Q: What does WC give for Sc2Ga2PN3 (I4/mmm, #139) (remark: doubtful: it includes the strain energy of another functional's geometry)?
A: The energy of mixing from GaScN2 and GaScP2 in the P4/mmm structure is 169.5 meV/atom.